heavily doped GaP (F-43m) with 3.12% substitution of Ga by Sc ([Sc] = 7.7×10²⁰ cm⁻³), non-SOC calculation, ordered array of neutral impurities, host at its undoped r2SCAN lattice constants; HSE06 on r2SCAN geometries (remark: not checked against measurements); band centre of the second-lowest Sc d impurity band in the conduction band above the VBM: 2.89 eV; second-lowest Sc d conduction-band level bottom above the VBM: 2.89 eV; E_top of the second-lowest Sc d conduction-band level − E_VBM: 2.89 eV; filling of the second-lowest scandium d level in the conduction band: 0.0 %; on-site Sc contribution to the second-lowest Sc d state in the conduction band: 47 %